DFT results

MnCo (space group R-3m)
functional: RPA@PBEsol
remark: not the ground state; doubtful: it includes the strain energy of another functional's geometry
ΔEf: 0.16 eV/atom

Mg2SiSe4 (space group P-3m1)
functional: r2SCAN meta-GGA
ΔEf: -1.05 eV/atom

FeCo2PtNi4 (space group Pmmm)
functional: BLYP
remark: doubtful: it includes the strain energy of another functional's geometry
ΔEf: -0.02 eV/atom

Si2GeC3 (space group Cm), ordered Cm structure with 50% unlike-atom pairs
functional: AM05
remark: doubtful: it includes the strain energy of another functional's geometry
ΔEf: -0.03 eV/atom

RhZn2Ga (space group P21/m)
functional: DFT (PBEsol)
ΔEf: -0.37 eV/atom

NbWSe5 (space group P2_1/m)
functional: DFT-LDA
remark: doubtful: it includes the strain energy of another functional's geometry
ΔEf: -0.58 eV/atom

Sr2SnBi2 (space group Immm)
functional: HSE06 hybrid DFT
remark: doubtful: it includes the strain energy of another functional's geometry
ΔEf: -0.71 eV/atom

SnPb4S3Se2 (space group I4/mmm)
functional: PET-OMat-S (machine-learned potential)
ΔEf: -0.52 eV/atom

Ti2ZrMoC4 (space group C2/m)
functional: r²SCAN+D3(BJ)
ΔEf: -0.79 eV/atom

Nb3TiN3 (space group Immm)
functional: r²SCAN+rVV10
ΔEf: -1.32 eV/atom

Hf2Si3C2Ge3 (space group R3m)
functional: r2SCAN meta-GGA
ΔEf: 0.20 eV/atom

In3GaP3As (space group Cm)
functional: DFT-LDA
remark: doubtful: it includes the strain energy of another functional's geometry
ΔEf: -0.23 eV/atom